single Cu adatom at an Ni-substituted A-type step of Cu(111), with every second edge atom replaced by Ni
functional: transition-state theory on PBEsol with r2SCAN+rVV10's prefactor
remark: the same calculation in r2SCAN+rVV10 missed its lab check on barriers; the added element's arrangement is assumed; only a scale, as the barrier is under 3 kT
terrace site-to-site jump frequency per path at 25 °C: 1.2e+11 s⁻¹
terrace site-to-site jump frequency per path at 100 °C: 2.1e+11 s⁻¹
terrace site-to-site jump frequency per path at 250 °C: 4e+11 s⁻¹
terrace site-to-site jump frequency per path at 400 °C: 5.7e+11 s⁻¹